Within PW91, a 2D sheet of Bi₂Te₃ (biaxially strained in plane by +1%) is found to have a strain energy per atom of 1.419 meV per atom and a mean in-plane 2D stress (positive = tensile) of 0.696 N/m.